{"compound": "cobalt (Co)", "space_group": "Fm-3m, no. 225", "system": "solute Cu on the (111) surface, unreconstructed, with the B step (close-packed, with a triangular microfacet), on the vicinal (332) surface with terraces 11.3 Å wide, one Cu per 7.3 Å of step, relative to Cu in place of a top-layer Co atom in the terrace's middle", "method": "r2SCAN+rVV10 on rescaled PBEsol geometries", "remark": "not checked against measurements", "relative energy of the solute on a step-edge Co lattice site [eV]": -0.34, "site energy of the solute embedded in the lower terrace in place of a top-layer cobalt atom at the step foot [eV]": 0.20, "E_site (solute adatom attached to the step, μ_Co = E_bulk per atom) [eV]": 0.00, "site energy as a terrace adatom (extra Co atom referenced to the bulk) [eV]": 0.53}